[HSE06] Hf2ZrTiO8 (space group P2/m, #10): calculated Eg (direct) = 3.982 eV